First-principles data

Q: What does MS-PBEl give for Co3IrTe8 (C2/m, no. 12) (remark: doubtful: it includes the strain energy of another functional's geometry)?
A: The energy of formation is -0.27 eV/atom.

Task: estimate the r2SCAN+D3(BJ) result for VZrHfTeSe5 (P1, no. 1).
Answer: volume 24.7 Å³/atom